DFT results

amorphous InGaZnO4, Zn atom (bonded to 4 O; 3.99 Å from the defect) at an O vacancy holding one H (charge +1; as H on metal; the missing O was bonded to 3 In and 1 Zn; nearest metals Zn at 2.1 Å, In at 2.1 Å, In at 2.6 Å, In at 2.8 Å and Ga at 3.0 Å)
functional: HSE06 on r2SCAN geometries
remark: such values missed their lab check; a learned potential made the glass; the structure isn't a minimum in HSE06; the sign means little, as η is near 1
⁶⁷Zn NQCC (C_Q): -26.9 MHz